Computed values

VHfO3 [R-3, no. 148] | r2SCAN meta-GGA | maximum local moment m_max: 2.15 μ_B | μ_0M_s: 0.00 T | magnetic energy difference ΔE = E_other − E_FM (lowest-energy other order): -154 meV per magnetic atom
CrBaF6 [R-3m, no. 166] | HSE06 hybrid DFT (remark: the magnetic order is undecided) | maximum local moment m_max: 1.62 μ_B | μ_0M_s: 0.21 T | magnetic energy difference ΔE = E_other − E_FM (lowest-energy other order): 0.0 meV per magnetic atom
InBi16GdAs6Te18 [P1, no. 1] | r2SCAN+rVV10 (remark: the magnetic order is undecided) | maximum local moment m_max: 7.03 μ_B | μ_0M_s: 0.06 T | magnetic energy difference ΔE = E_other − E_FM (lowest-energy other order): -1 meV per magnetic atom
V7Al4O16 [R-3m, no. 166] | r2SCAN meta-GGA (remark: the magnetic order is undecided) | maximum local moment m_max: 1.82 μ_B | μ_0M_s: 0.04 T